Simulation summary

| crystal | system | theory | remark | result |
|---|---|---|---|---|
| amorphous SiO2 with 4.1 OH per nm² | loss peak (mostly the O-H stretch of OH bonded to Hf; the higher in wavenumber of 2 such) in the infrared difference spectrum (after less before, reacting groups only, field normal to the surface, 20 cm-1 line width) of the step O-H* + O-Hf(OH)3* → (O)2Hf(OH)2* + H2O (earlier: HfCl4 binds at O-H and loses Cl as HCl, then H2O replaces the grafted group's Cl with OH, releasing HCl (three times)), 1.5 nm² cell | r2SCAN+rVV10 | such values missed their lab check in r2SCAN+rVV10; one small patch, and a learned potential made the glass; the product may have lower forms | harmonic wavenumber 3943 cm-1 |
| otherwise hydrogen-terminated Si(110) surface | band of the bend of SiH bonded to three Si (8 modes per cell) beside the reacting site before the step BCl3(g) → BCl2* + Cl* (at two bonded surface atoms (bare Si and bare Si)), 1.3 nm² cell | PBEsol | - | harmonic wavenumber (intensity-weighted mean) 593 cm-1 |